Simulation summary

| crystal | symmetry | case | theory | work function φ [eV] |
|---|---|---|---|---|
| tetragonal Nb₂Mo₃ | I4/mmm | (1 1 0) facet, 9.0 Å slab | r2SCAN | 4.4 |
| SnGe | - | film, in (100) orientation,, around 11 angstroms thick, outermost tin swapped out for tantalum | PBEsol | 4.2 |
| cubic AuBe | P2₁3 | (0 0 1) facet, 7.0 Å slab | RPBE | 4.1 |
| tetragonal Ta₄C₅ | I4/m | (0 0 1) facet, 6.6 Å slab | PBE | 4.5 |